Within r²SCAN+rVV10, CaSb2F8 in No. 1 is found to have a density of 4.64 g/cm³ and a cohesive energy of 4.31 eV/atom.
Within r²SCAN+U+rVV10, CuC2H3PO3·H2O in No. 14 is found to have a density of 2.39 g/cm³ and an energy above competing phases of 179 meV/atom.
Ba3In4Bi4 in No. 71 was studied in r²SCAN+rVV10, where its density equals 7.33 g/cm³, its energy above competing phases equals 31 meV/atom, its cohesive energy equals 3.13 eV/atom and its states at Fermi level equals 0.25 per eV per atom.
cubic perovskite rubidium manganese trifluoride was studied in r²SCAN+U, where its density equals 4.29 g/cm³ and its energy above competing phases equals -26 meV/atom. In the lab, it shows a density of 4.317 g/cm³ (cubic perovskite, 300 K, X-ray density).
Ta4Mn3Os in No. 47 was studied in r2SCAN meta-GGA, where its density equals 15.31 g/cm³, its energy above competing phases equals 19 meV/atom, its cohesive energy equals 6.41 eV/atom and its states at Fermi level equals 0.24 per eV per atom.
Within HSEsol, Na2AuBi2 in No. 12 is found to have a density of 7.93 g/cm³ and an energy above competing phases of 39 meV/atom.
Fe3Ir4 in No. 139 was studied in r2SCAN meta-GGA, where its density equals 16.60 g/cm³, its energy above competing phases equals 140 meV/atom, its cohesive energy equals 6.11 eV/atom and its states at Fermi level equals 0.84 per eV per atom.
Within r2SCAN meta-GGA, Ir3Ge in No. 140 is found to have a density of 18.89 g/cm³, an energy above competing phases of 71 meV/atom, a cohesive energy of 6.41 eV/atom and a states at Fermi level of 0.58 per eV per atom.
Within r2SCAN meta-GGA, Sm2WN4 in No. 70 is found to have a density of 8.12 g/cm³ and an energy above competing phases of -58 meV/atom.
Within r2SCAN meta-GGA, Zr2V2C3 in No. 12 is found to have a density of 6.12 g/cm³, an energy above competing phases of 4 meV/atom, a cohesive energy of 7.04 eV/atom and a states at Fermi level of 0.40 per eV per atom.
Mg2Au3Ga in No. 164 was studied in r2SCAN meta-GGA, where its density equals 11.43 g/cm³, its cohesive energy equals 3.20 eV/atom and its states at Fermi level equals 0.25 per eV per atom.
Li2CdGeSe4 in No. 82 was studied in r2SCAN meta-GGA, where its density equals 4.28 g/cm³, its energy above competing phases equals 5 meV/atom and its cohesive energy equals 3.16 eV/atom. Experiment gives Li2CdGeSe4 (orthorhombic) a density of 4.357 g/cm³ (calculated from X-ray cell).